Calculated properties

Q: What does r2SCAN+rVV10 give for the Wulff shape of antipolar orthorhombic (Pbca) ZrO2 (long axis a, with water at a chemical potential of -1.0 eV from a free molecule's energy at 0 K, built from the faces (001), (010), (011), (100), (201), (210), (211)) (remark: not checked against measurements)?
A: The area share of the (211) faces is 51 %, the area share of the (100) faces is 14 %, the area share of the (001) faces is 12 %, the area share of the (010) faces is 12 %, the area share of the (011) faces is 9 % and the area share of the (201) faces is 3 %.